First-principles data

Within r²SCAN ΔSCF on r²SCAN+rVV10 geometries, a W atom (in a molecule with no bond to the surface; bonded to 6 Cl) of intact adsorbed WCl6 on amorphous SiO2 with 4.1 OH groups/nm² (coverage 0.69 per nm²) (remark: not checked against measurements; one small patch, and a learned potential made the glass; the surface is metastable, as it has a lower form; less sure, as electrons probably drifted into a level that the hole pulls down; less sure for a transition metal in a compound) is found to have a XPS chemical shift of W 4f7/2 vs. W bonded to 6 Cl in WCl6(g) of -0.61 eV and a screening term in ΔEB(W 4f7/2) relative to W bound to 6 Cl in WCl6(g) of -0.87 eV.

A W atom (in Cl5W; bonded to 5 Cl, and to O of the surface) of reacted WCl6 (split into Cl5W (on Hf and O) and Cl (on Hf)) on amorphous HfO2 with 6.7 OH groups/nm² (coverage 0.84 per nm²) was studied in HSE06 ΔSCF on r²SCAN+rVV10 geometries (remark: not checked against measurements; one small patch, and a learned potential made the glass; other products may be lower; less sure, as electrons probably drifted into a level that the hole pulls down; less sure for a transition metal in a compound), where its XPS chemical shift of W 4f7/2 vs. W bonded to 6 Cl in WCl6(g) equals -2.35 eV.

A W atom (in F4W; bonded to 4 F, and to 2 O of the surface) of the adsorbed product of the step WF5* → WF4* + F* (earlier: WF6 dissociates at its bond to F) on bare w-ZnO(10-10) (coverage 0.75 per nm²) was studied in PBEsol ΔSCF on r²SCAN+rVV10 geometries (remark: not checked against measurements; the product may have lower forms; less sure, as electrons probably drifted into a level that the hole pulls down; less sure for a transition metal in a compound), where its XPS chemical shift of W 4f7/2 vs. W bonded to 6 F in WF6(g) equals -4.24 eV.

Within RPBE ΔSCF on r²SCAN+rVV10 geometries, a W atom (in Cl2W; bonded to 2 Cl, and to 4 Mo of the surface) of reacted WCl6 (split into Cl2W (on Mo) and 4 × Cl (on Mo)) on clean (110) surface of molybdenum (coverage 0.89 per nm²) (remark: not checked against measurements; other products may be lower; less sure for a transition metal in a compound) is found to have a work-function-corrected W 4f7/2 binding energy shift vs. W with 6 bonded Cl neighbours in WCl6 vapour (Φ of the adsorbate-free surface added) of -7.04 eV.